{"formula": "Ni₃Al", "sg": "No. 221", "case": "bound H–vacancy pair, with the vacancy on the Al site,, H-Ni coordination number 5, one Ni leaves its site to form the antisite Ni_Al", "xc": "RPBE on rescaled r²SCAN geometries", "remark": "not checked against measurements; run without spin, though r2SCAN would give the crystal moments; run without spin, though it lies lower with spin", "Eb of interstitial H to the vacancy (no ZPE, Eb > 0 for attraction) [eV]": 0.24, "trapping energy of interstitial hydrogen at the vacancy (positive if trapping is favourable, including r2SCAN zero-point energy) [eV]": 0.25}
{"formula": "TaN", "sg": "No. 189", "case": "bound H–vacancy pair, with the vacancy on the Ta site,, energetically most favorable Ta site, H adjacent to 3 Ta and 6 N", "xc": "r²SCAN+rVV10 on rescaled r²SCAN geometries", "remark": "not checked against measurements", "Eb of interstitial H to the vacancy (no ZPE, Eb > 0 for attraction) [eV]": 1.31, "trapping energy of interstitial hydrogen at the vacancy (positive if trapping is favourable, including r2SCAN zero-point energy) [eV]": 1.31}
{"formula": "Ti₂AlN", "sg": "No. 194", "case": "bound H–vacancy pair, with the vacancy on the N site,, H adjacent to 6 Ti", "xc": "PBEsol on rescaled r²SCAN geometries", "remark": "not checked against measurements", "Eb of interstitial H to the vacancy (no ZPE, Eb > 0 for attraction) [eV]": 1.01, "trapping energy of interstitial hydrogen at the vacancy (positive if trapping is favourable, including r2SCAN zero-point energy) [eV]": 1.02}
{"formula": "NbAl3", "sg": "I4/mmm", "case": "H trapped at a vacancy of Al, the lowest of the inequivalent Al sites, H next to 2 Nb and 2 Al", "xc": "r2SCAN", "remark": "not checked against measurements", "Eb of interstitial H to the vacancy (no ZPE, Eb > 0 for attraction) [eV]": 0.85}
{"formula": "ZrC", "sg": "No. 225", "case": "bound H–vacancy pair, with the vacancy on the C site,, H adjacent to 6 Zr", "xc": "RPBE on rescaled r²SCAN geometries", "remark": "not checked against measurements", "Eb of interstitial H to the vacancy (no ZPE, Eb > 0 for attraction) [eV]": 1.58, "trapping energy of interstitial hydrogen at the vacancy (positive if trapping is favourable, including r2SCAN zero-point energy) [eV]": 1.74}
{"formula": "PtAl₂", "sg": "No. 225", "case": "bound H–vacancy pair, with the vacancy on the Al site,, 1 Pt and 1 Al around the hydrogen atom", "xc": "RPBE on rescaled r²SCAN geometries", "remark": "not checked against measurements", "Eb of interstitial H to the vacancy (no ZPE, Eb > 0 for attraction) [eV]": 0.51, "trapping energy of interstitial hydrogen at the vacancy (positive if trapping is favourable, including r2SCAN zero-point energy) [eV]": 0.52}
{"formula": "VN", "sg": "P-6m2", "case": "H trapped at a vacancy of V, H next to 1 N", "xc": "r2SCAN", "remark": "not checked against measurements", "Eb of interstitial H to the vacancy (no ZPE, Eb > 0 for attraction) [eV]": 0.52, "Eb of interstitial H to the vacancy (with ZPE, Eb > 0 for attraction) [eV]": 0.53}
{"formula": "HfC", "sg": "No. 225", "case": "bound H–vacancy pair, with the vacancy on the Hf site,, 5-fold Hf-coordinated H, matrix C moved away from the lattice positions", "xc": "r2SCAN", "remark": "not checked against measurements; the lone vacancy reconstructs, with host C displaced off the lattice sites", "Eb of interstitial H to the vacancy (no ZPE, Eb > 0 for attraction) [eV]": 2.07, "Eb of interstitial H to the vacancy (with ZPE, Eb > 0 for attraction) [eV]": 2.22}
{"formula": "V₂AlC", "sg": "No. 194", "case": "bound H–vacancy pair, with the vacancy on the V site,, H coordinated by 3 V, one Al displaced from its lattice site onto the V sublattice", "xc": "r2SCAN", "remark": "not checked against measurements", "Eb of interstitial H to the vacancy (no ZPE, Eb > 0 for attraction) [eV]": 0.64, "Eb of interstitial H to the vacancy (with ZPE, Eb > 0 for attraction) [eV]": 0.61}
{"formula": "Ni₃Si", "sg": "No. 221", "case": "bound H–vacancy pair, with the vacancy on the Si site,, H adjacent to 3 Ni", "xc": "r2SCAN", "remark": "not checked against measurements", "Eb of interstitial H to the vacancy (no ZPE, Eb > 0 for attraction) [eV]": 0.35, "Eb of interstitial H to the vacancy (with ZPE, Eb > 0 for attraction) [eV]": 0.34}
{"formula": "Rh", "sg": "No. 225", "case": "H–vacancy complex, H adjacent to 3 Rh", "xc": "r²SCAN+rVV10 on rescaled r²SCAN geometries", "Eb of interstitial H to the vacancy (no ZPE, Eb > 0 for attraction) [eV]": 0.51, "trapping energy of interstitial hydrogen at the vacancy (positive if trapping is favourable, including r2SCAN zero-point energy) [eV]": 0.47}
{"formula": "Ni2Al3", "sg": "P-3m1", "case": "H trapped at a vacancy of Ni, H next to 2 Al", "xc": "r2SCAN", "remark": "not checked against measurements", "Eb of interstitial H to the vacancy (no ZPE, Eb > 0 for attraction) [eV]": 0.32, "Eb of interstitial H to the vacancy (with ZPE, Eb > 0 for attraction) [eV]": 0.36}